DFT results

hcp Au in P63/mmc; r2SCAN; bulk modulus: 153 GPa; vs observed: Au (fcc, Fm-3m): bulk modulus 167 GPa (298 K)
Cr3Co2CP in Fd-3m; r2SCAN; bulk modulus: 205 GPa